First-principles data

orthorhombic NaH2OCl (Cmcm, No. 63); PBE; maximum zone-centre phonon frequency ω_max of the modelled cell: 3417 cm-1
tetragonal ZrSn2GeO8 (I-4, No. 82); MACE-MPA-0+D3(BJ) (machine-learned potential); maximum zone-centre phonon frequency ω_max of the modelled cell: 712.5 cm-1